Calculated properties

LiAlW2O8 (space group P-3m1) by DFT-PBEsol (remark: without LO-TO splitting) => top optical phonon 1016 cm⁻¹
Ag2CuPS4 (space group I-42m) by DFT-PBEsol => density 4.691 g/cm³, mean distance to the nearest neighbour 2.216 Å, lattice constant a 5.194 Å, lattice constant c 11.51 Å, mean distance from the Ag site to its 4 nearest neighbours 2.488 Å
RuNi2Cu3 (space group Pm), -1% (010) biaxial strain by DFT-r2SCAN => lattice constant a 4.351 Å, lattice constant b 2.545 Å, lattice constant c 6.164 Å, density 9.956 g/cm³, mean distance to the nearest neighbour 2.468 Å, shortest distance from Ni to its first shell of neighbours 2.463 Å
KSbF6 (potassium hexafluoroantimonate) (space group R-3) by DFT-HSE06 => mean electron mass 0.78 electron masses
Rb2AgLuF6 (space group Fm-3m) by SCAN+rVV10 (remark: doubtful) => hole mass (harmonic mean over directions) 2.140 m_e
Mo3Ru3Ga2 (space group R3m), +1% (0001) biaxial strain by mBEEF => density of states within about 0.2 eV of the Fermi level 0.295 states/eV per atom
La2Pd2AlInGa4 (space group Pmm2) by DFT-r2SCAN => volume 21 Å³ per atom
Sn4S3Te (space group Amm2), +1.6% (100) biaxial strain by DFT-r2SCAN => longest distance from S to its first shell of neighbours 3.388 Å